Simulation summary

Mg-Zr-Ru-Rh compound MgZrRuRh [No. 99]; DFT-r2SCAN; imaginary part of the interband dielectric function at 0.5 eV: 54; imaginary part of the interband dielectric function at 0.75 eV: 37; imaginary part of the interband dielectric function at 1 eV: 28; imaginary part of the interband dielectric function at 1.25 eV: 23; imaginary part of the interband dielectric function at 1.5 eV: 20; imaginary part of the interband dielectric function at 2 eV: 15
Rh3Bi2S2 [C2/m]; DFT-r2SCAN; Re ε<sub>r</sub> at 633 nm wavelength: 5.1; dielectric loss factor ε″ at 633 nm wavelength: 22